DFT results

PBEsol run on tetragonal SnCdLi2S4 (I-42m, #121), -3% isotropic strain within the (001) plane finished: ΔE vs. the undeformed cell = 7.386 meV per atom, average in-plane stress (tensile positive) = -1.834 GPa